Computed values

crystal; system; theory; remark; result
a-SiO₂ with an OH site density of 4.1 sites/nm²; "reaction [C4H6O2]H* + RuO4 → [C4H6O2]ORuO2(OH)* at a full inhibitor layer of butanoic acid (bound by nPrCOOH + OH* → C4H7O2* + H2O; 3.4 per nm²), 1.45 nm² supercell, gas pressure 10 Pa"; transition-state theory on r²SCAN+rVV10; "not checked against measurements; one patch of a glass that a learned potential made; the slab has a lower form; with estimated vibrations"; "base-10 logarithm of the per-site net rate in s⁻¹ at 150 °C, assuming no competing reactions -5.1; base-10 logarithm of the per-site net rate in s⁻¹ at 250 °C, assuming no competing reactions -3.9; base-10 logarithm of the per-site net rate in s⁻¹ at 350 °C, assuming no competing reactions -3.1"
amorphous Si3N4 with 4.3 NH2 and 4.3 NH per nm²; "reaction Mo(CO)6 → Mo(CO)5* + CO at a full inhibitor layer of trichloro(propyl)silane (bound by Si(nPr)Cl3 + H* → SiC3H7Cl2* + HCl; 2.6 per nm²), less one molecule per cell,, 1.16 nm² cell, gas at 10 Pa"; transition-state theory on optB88-vdW//r²SCAN+rVV10; "not checked against measurements; its edge-sharing tetrahedra may be unusually reactive; one patch of a glass that a learned potential made; the slab has a lower form; with estimated vibrations"; "base-10 logarithm of the per-site net rate in s⁻¹ at 150 °C, assuming no competing reactions -15.6; base-10 logarithm of the per-site net rate in s⁻¹ at 250 °C, assuming no competing reactions -12.7; base-10 logarithm of the per-site net rate in s⁻¹ at 350 °C, assuming no competing reactions -10.7"
(2×2) oxygen-covered Ru(0001) surface (¼ ML in threefold hcp sites); "reaction BuSH → SBu* + H* (by S-H scission, on the surface's metal atoms; BuSH = butanethiol), 1.01 nm² supercell, gas pressure 10 Pa"; transition-state theory on rev-vdW-DF2//r²SCAN+rVV10; "this method missed its lab check on sticking probabilities; with estimated vibrations"; "base-10 logarithm of the per-site net rate in s⁻¹ at 150 °C, assuming no competing reactions 4.4; base-10 logarithm of the per-site net rate in s⁻¹ at 250 °C, assuming no competing reactions 4.4; base-10 logarithm of the per-site net rate in s⁻¹ at 350 °C, assuming no competing reactions 4.3; base-10 logarithm of the per-site net rate in s⁻¹ at 450 °C, assuming no competing reactions 4.3"
amorphous HfO2 with 6.7 OH per nm²; "reaction O-H* + HfCpCl3 → O-HfCl3* + CpH (HfCpCl3 = trichloro(cyclopentadienyl)hafnium) at a full inhibitor layer of (dimethylamino)trimethylsilane (bound by SiMe3(NMe2) + H* → SiC3H9* + C2H7N; 2.5 per nm²), less one molecule per cell,, 1.19 nm² cell, gas at 10 Pa"; transition-state theory on optB88-vdW//r²SCAN+rVV10; "not checked against measurements; one patch of a glass that a learned potential made; with estimated vibrations"; "base-10 logarithm of the per-site net rate in s⁻¹ at 150 °C, assuming no competing reactions 1.1; base-10 logarithm of the per-site net rate in s⁻¹ at 250 °C, assuming no competing reactions 0.8; base-10 logarithm of the per-site net rate in s⁻¹ at 350 °C, assuming no competing reactions 0.2"
W(110) (clean surface); "reaction [C4H10O3P]H* + Ru(EtCp)2 → [C4H10O3P]Ru(EtCp)* + EtCpH (Ru(EtCp)2 = bis(ethylcyclopentadienyl)ruthenium) at a full inhibitor layer of butylphosphonic acid (bound by BuPO3H2 → PC4H10O3* + ½ H2; 5.4 per nm²), 1.48 nm² supercell, gas pressure 10 Pa"; transition-state theory on rev-vdW-DF2//r²SCAN+rVV10; "not checked against measurements; from a constrained structure, not a true saddle; the final products' energy is unknown; with estimated vibrations"; "base-10 logarithm of the per-site net rate in s⁻¹ at 150 °C, assuming no competing reactions -79.8; base-10 logarithm of the per-site net rate in s⁻¹ at 250 °C, assuming no competing reactions -64.9; base-10 logarithm of the per-site net rate in s⁻¹ at 350 °C, assuming no competing reactions -54.8"